DFT results

orthorhombic ordered In0.25Ga0.5Al0.25Sb [Ama2]; DFT (LDA); V/N: 29.2 Å³/atom